r²SCAN predicts that trigonal SrPbF6 (space group P312) (same cell size and shape as SrSnF6) (remark: without LO-TO splitting) has a maximum zone-center phonon frequency (no LO-TO splitting) of 547 cm-1.